First-principles data

## trigonal Ge₂Sb₂Se₅ (P3̄m1), P-3m1 order with 43% unlike pairs
MACE-MPA-0 (machine-learned potential) results
remark: doubtful: it includes the strain energy of another functional's geometry
ΔEf: -0.22 eV per atom

## V2MoO8 (Cmm2), -0.75% uniaxial strain along [100]
DD-r2SCANH results
computed band gap Eg: 2.32 eV

## monoclinic CuGeSiP₃ (Cm), -2.25% biaxial strain in the (100) plane, other dimensions held
HSE results
density of states N(E) averaged over approximately EF ± 0.4 eV: 0.068 states/eV per atom

## trigonal Cu₂YbLiP₂ (P3̄m1)
GGA-PBEsol results
computed band gap Eg: 0.00 eV

## tetragonal Al₃CuRh (I4mm)
HSE results
computed band gap Eg: 0.00 eV

## monoclinic HgLi₂GeS₃Se (Cm)
HSE results
computed band gap Eg: 2.51 eV

## AgKMnTe2 (I-4m2)
SevenNet-l3i5 (machine-learned potential) results
ΔEf: -0.48 eV per atom

## rhombohedral W₂NbTaC₃ (R3m)
PET-OMat-S (machine-learned potential) results
single-crystal elastic constant C44: 74.54 GPa
Poisson's ratio from the Hill-averaged bulk and shear moduli: 0.338
vL (polycrystal): 5.622 km/s
polycrystalline shear wave velocity: 2.784 km/s
elastic-constant Debye temperature TD: 406.6 K

## hexagonal PbCu₂Zr (P6₃/mmc)
r²SCAN results
density of states N(E) averaged over approximately EF ± 0.2 eV: 0.229 states/eV per atom

## tetragonal In₃CuAs₂S₂ (P4̄m2)
HSE results
computed band gap Eg: 0.67 eV

## rhombohedral Ir₃Ge₄ (R3̄m)
MACE-MPA-0 (machine-learned potential) results
volume: 17.0 Å^3/atom

## monoclinic NbLu₂LiO₆ (P2₁/c), -0.8% biaxial strain in the (010) plane
GGA-PBEsol results
computed Eg (direct): 3.569 eV

## trigonal Fr₃HCl₂ (P3̄m1)
HSEsol results
computed Eg (direct): 3.942 eV
reciprocal of the direction-averaged inverse hole effective mass: 5.764 m0
Hill shear modulus: 6.19 GPa
Young's modulus E in the Hill approximation: 15.83 GPa
single-crystal elastic constant C11: 18.73 GPa
single-crystal elastic constant C12: 6.80 GPa

## triclinic C₉H₁₁NS₃ (P1)
HSE06+D3 results
computed band gap Eg: 3.88 eV

## tetragonal AlSc₄Mg₃ (P4/mmm)
SevenNet-0 (machine-learned potential) results
remark: without LO-TO splitting
maximum zone-center phonon frequency (no LO-TO splitting): 196 1/cm

## monoclinic ZrCu₂Cs₂Te₄ (C2)
SG4 results
remark: doubtful: it includes the strain energy of another functional's geometry
total energy with respect to the C222 configuration with 100% unlike-atom pairs: 121.3 meV atom⁻¹

## tetragonal In₅P₂AsSb₂ (I4̄m2)
PET-OMAD-S+D3(BJ) (machine-learned potential) results
remark: without LO-TO splitting
maximum zone-center phonon frequency (no LO-TO splitting): 305 1/cm

## LaC2 (C2/c)
r²SCAN results
density of states N(E) averaged over approximately EF ± 0.2 eV: 0.309 states/eV per atom
Hill shear modulus: 37.24 GPa
Young's modulus E in the Hill approximation: 97.51 GPa
Poisson's ratio from the Hill-averaged bulk and shear moduli: 0.309
vL (polycrystal): 5.083 km/s
polycrystalline shear wave velocity: 2.671 km/s

## tetragonal Zn₃FeHf₄ (P4/mmm), no spin
r²SCAN results
density of states N(E) averaged over approximately EF ± 0.4 eV: 0.520 states/eV per atom
ΔE relative to the FM-initialized calculation: 274.9 meV per Fe atom

## trigonal Bi₅SbS₄Te₅ (P3m1)
SG4 results
remark: doubtful: it includes the strain energy of another functional's geometry
ΔEf: -0.22 eV per atom

## tetragonal Ga₂ZnAu₉ (P4/mmm)
GGA-PBEsol results
volume: 16.7 Å^3/atom

## tetragonal NbAl₄C₅ (I4/m)
GGA-PBEsol results
ΔEf: 0.28 eV per atom

## Y4Au3Zn (P4/mmm)
PET-OMAD-S (machine-learned potential) results
ΔEf: -0.74 eV per atom

## trigonal Pt₅S₈Se₂ (P3̄m1), at 0.5 GPa
TASK results
computed band gap Eg: 0.74 eV